ordered RbCaAs₀.₅Sb₀.₅ in P4mm, tetragonal, neutral As-on-Sb antisite defect, +1.5% biaxial strain in the (001) plane, 24-atom supercell by DFT (PBEsol) => average outward displacement of the defect's nearest neighbors -0.072 Å, largest displacement magnitude among host-lattice atoms 0.237 Å